[r2SCAN] CoTiN (P4/nmm) (remark: the magnetic order is undecided): largest atomic moment = 1.87 μB, magnetisation = 0.66 T, size of the spin polarisation at Fermi level = 29 %, lead of parallel spins over the best other order = 2 meV per magnetic atom
[r²SCAN+rVV10] Sn2GeO6 (No. 150): formation energy = -1.9 eV/atom
[HSE06] Ba8Mn8O21 (No. 5): calculated band gap = 2.6 eV
[r²SCAN+rVV10] Rb5Li5CdMn4Se10 (Cm): bulk modulus = 27 GPa
[r2SCAN] ScFeGe (Pnnm): shear modulus = 65 GPa, Young's modulus = 157 GPa
[HSE06] Yb2Si (Fm-3m): calculated band gap = 0.3 eV
[r2SCAN] W5Si2 (No. 127): net magnetic moment = 0.0 μB/atom
[r²SCAN+DMFT at 600 K with a fixed double counting, paramagnetic] AcFe5P3 (No. 63), double counting: fixed, bands: r2scan, kelvin: 600: paramagnet's gap by DMFT = 0.0 eV, paramagnet's largest lasting local moment along one axis by DMFT = 1.02 μB, largest instantaneous local moment along one axis by DMFT = 1.98 μB
[HSE06] YOsO4 (No. 14): volume = 12 Å³/atom
[r²SCANh] Li7Mg7AlP8 (No. 216): formation energy = -0.9 eV/atom
[r2SCAN] Sr2LaSbO6 (No. 14): calculated band gap = 4.5 eV
[r²SCAN+U] TiWO4 (P2/m): volume = 11 Å³/atom
[r²SCAN+rVV10] ordered ZnTe0.5Se0.5 (No. 122): density = 5.57 g/cm³, cohesive energy = 2.81 eV/atom
[r2SCAN] chalcopyrite CuGaS2: density = 4.41 g/cm³, energy above competing phases = -68 meV/atom, cohesive energy = 3.87 eV/atom; vs observed: density = 4.2 g/cm³ (gallite)
[r²SCAN+rVV10] Sc2S5 (Fmmm): calculated band gap = 0.0 eV
[r²SCAN+rVV10] AgC2Sb (No. 71): formation energy = 0.3 eV/atom
[r²SCAN+rVV10] Cr2IrSe5 (P21/m): density = 7.25 g/cm³, energy above competing phases = 14 meV/atom, cohesive energy = 4.24 eV/atom
[r2SCAN] Mn2CoPd2 (No. 139): bulk modulus = 150 GPa
[r2SCAN] In4WO5 (No. 79): net magnetic moment = 0.0 μB/atom
[HSEsol] CsPaSe3 (No. 194): calculated band gap = 1.4 eV
[r²SCAN+rVV10] HgCd2BeTe4 (No. 7): volume = 31 Å³/atom
[HSE06] TlCu3ZnS3 (No. 25): calculated least direct gap = 1.74 eV
[r2SCAN] MnFeHfN3 (No. 139): net magnetic moment = 0.6 μB/atom
[HSE06] TlFeO(CO3) (Pnma): net magnetic moment = 0.0 μB/atom